formula & symmetry & method & theoretical minimum direct band gap (G0W0+SOC) [eV] & theoretical Eg,dir − Eg (G0W0+SOC) [eV] \\
\hline
RbPbAu3Si2Te6 & P312 & G0W0@r²SCAN (with r²SCAN's spin-orbit coupling added) & 1.83 & 0.10 \\
ZnBeVBO6 & C2 & G0W0@r²SCAN (with r²SCAN's spin-orbit coupling added) & 4.87 & 0.21 \\
AlBO3 & C2/c & G0W0@r²SCAN & 8.58 & 0.00 \\
MgAl2SiAs4 & Pmn21 & G0W0@r²SCAN (with r²SCAN's spin-orbit coupling added) & 2.65 & 0.27 \\
fluorite-type BaBr2 & Fm-3m & G0W0@r²SCAN (with r²SCAN's spin-orbit coupling added) & 7.07 & 0.09 \\
Zr2TiO6 & Pbcn & G0W0@r²SCAN (with r²SCAN's spin-orbit coupling added) & 5.47 & 0.14 \\
TlBa2NbO6 & I4/m & G0W0@r²SCAN (with r²SCAN's spin-orbit coupling added) & 4.05 & 0.21 \\
Mg2GeS4 & Pnma & G0W0@r²SCAN (with r²SCAN's spin-orbit coupling added) & 4.34 & 0.13 \\